Simulation summary

compound; space group; system; method; remark; result
F4H4O2RbV; C2/c; -; GGA-PBEsol; -; max. atomic spin moment m_s 1.585 Bohr magnetons
AlCrHfRu; F-43m; -; AM05; -; max. atomic spin moment m_s 2.671 Bohr magnetons
Sr2CuGe2O7; P-421m; (100) surface, 4.1 Å film; SOGGA; -; max. atomic spin moment m_s 0.524 Bohr magnetons
MgO3V; Cmcm; -; GGA-PBEsol; -; max. atomic spin moment m_s 0.754 Bohr magnetons
NiO3Si; C2/c; -; GGA-PBEsol; -; max. atomic spin moment m_s 1.625 Bohr magnetons
Ba8BO15; Cm; -; optB86b-vdW; doubtful: the moment doesn't fit the electron count, so bands are partly filled on this k-mesh; max. atomic spin moment m_s 0.148 Bohr magnetons
Fe2Co2Pd; -; (101) film, about 11 Å thick (on the ordered crystal's own axes), with Pt for the outermost Co; r²SCAN; -; max. atomic spin moment m_s 3.155 Bohr magnetons
PuOBr; P4/nmm; (100) surface, 8.1 Å film; GGA-PBEsol; -; max. atomic spin moment m_s 4.269 Bohr magnetons
K3ReH6; Fm-3m; (110) surface, 6.0 Å film; PBEsol+SOC; -; "max. atomic spin moment m_s 1.212 Bohr magnetons; magnitude of the largest atomic orbital magnetic moment 0.130 Bohr magnetons"
CuF6NiSr(100) surface; C2; slab thickness = 5.4 Å; HISS; -; max. atomic spin moment m_s 1.773 Bohr magnetons
Li2Na2NpO5(010) surface; Cm; slab thickness = 9.0 Å; HSE; -; max. atomic spin moment m_s 1.001 Bohr magnetons
AuCoK2O4(010) surface; Amm2; slab thickness = 4.4 Å; r²SCAN; -; max. atomic spin moment m_s 1.619 Bohr magnetons